Computed values

When the reaction O-[C4H12NSi]* + Hf(NMe2)4 → O-Hf(NMe2)3* + [C4H12NSi]NMe2 (Hf(NMe2)4 = tetrakis(dimethylamido)hafnium) at a full inhibitor layer of bis(dimethylamino)dimethylsilane (bound by SiMe2(NMe2)2 + H* → SiC4H12N* + C2H7N; 2.1 per nm²) on amorphous SiO2 surface with an OH density of 4.1 nm⁻² (1.45 nm² cell, gas at 10 Pa) is calculated with transition-state theory on optB88-vdW//r²SCAN+rVV10 (remark: not checked against measurements; one patch of a glass that a learned potential made; the slab has a lower form; with estimated vibrations), the log10 of the net rate per site in s⁻¹, ignoring competing reactions (150 °C) is -17.3, the log10 of the net rate per site in s⁻¹, ignoring competing reactions (250 °C) is -14.8 and the log10 of the net rate per site in s⁻¹, ignoring competing reactions (350 °C) is -13.1.
When the reaction Mo(CO)6 → Mo(CO)5* + CO at a full inhibitor layer of 2,2,6,6-tetramethyl-3,5-heptanedione (enol) (bound by Hthd + NH2* → C11H19O2* + NH3; 1.7 per nm²) on amorphous Si3N4 surface with 4.3 NH2 nm⁻² and 4.3 NH nm⁻² (1.16 nm² cell, gas at 10 Pa) is calculated with transition-state theory on ωB97M-V//r²SCAN+rVV10 (remark: not checked against measurements; from a constrained structure, not a true saddle; its edge-sharing tetrahedra may be unusually reactive; one patch of a glass that a learned potential made; the final products' energy is unknown; the slab has a lower form; with estimated vibrations), the log10 of the net rate per site in s⁻¹, ignoring competing reactions (150 °C) is -61.9, the log10 of the net rate per site in s⁻¹, ignoring competing reactions (250 °C) is -50.1 and the log10 of the net rate per site in s⁻¹, ignoring competing reactions (350 °C) is -42.1.